r2SCAN run on tetragonal Gd4Si2Bi (I-42d, #122) finished: formation energy = -0.8 eV/atom
r2SCAN+U run on tetragonal GaCrSbO6 (P4_2nm, #102) finished: volume = 10 Å³/atom
r2SCAN+U run on Sr4Fe4O11 (P4/mmm) finished: density = 5.34 g/cm³
PBEsol run on HfSiO4 (I41/amd) finished: density = 6.95 g/cm³; vs experiment: density = 7 g/cm³ (tetragonal, 298 K)
r2SCAN+rVV10 run on B2 rubidium bromide finished: shear modulus = 12 GPa, Young's modulus = 30 GPa; vs experiment: RbBr (Fm-3m): shear modulus = 6.5 GPa (polycrystal, 298 K), Young's modulus = 17 GPa (polycrystal, 298 K)
r2SCAN run on Na2Pd3H8 (Cmmm) finished: net magnetic moment = 0.0 μB/atom
r2SCAN run on monoclinic La9Ni2Te8 (C2/m, #12), spin-unpolarized finished: density = 6.55 g/cm³, cohesive energy = 4.87 eV/atom, states at Fermi level = 0.64 per eV per atom
r2SCAN+U+rVV10 run on trigonal MnTiBr4 (P-3m1, #164) finished: net magnetic moment = 0.0 μB/atom
r2SCAN run on orthorhombic KNiSe (Pnma, #62) finished: net magnetic moment = 0.0 μB/atom
r2SCAN0 run on NaPF6 (Ia-3) finished: calculated band gap = 11.4 eV
r2SCAN+U run on triclinic Na3Mn2O5 (P-1, #2) finished: largest atomic moment = 3.30 μB, magnetisation = 0.00 T, lead of parallel spins over the best other order = -6.3 meV per magnetic atom
PBE run on cubic Li4Al3F13 (P-43m, #215) finished: calculated band gap = 7.1 eV
r2SCAN+U run on triclinic Mn5F14 (P-1, #2) finished: largest atomic moment = 3.54 μB, magnetisation = 0.99 T, size of the spin polarisation at Fermi level = 100 %, lead of parallel spins over the best other order = 11.9 meV per magnetic atom
r2SCAN run on monoclinic Fe2OCl4 (C2/m, #12) finished: density = 2.86 g/cm³, energy above competing phases = 27 meV/atom, cohesive energy = 3.69 eV/atom
r2SCAN+rVV10 run on trigonal TlAgCdSe2 (P-3m1, #164) finished: density = 7.23 g/cm³, cohesive energy = 2.88 eV/atom
r2SCAN+U run on orthorhombic TlSr3Fe4O12 (Amm2, #38) finished: density = 6.03 g/cm³, energy above competing phases = 78 meV/atom, states at Fermi level = 0.12 per eV per atom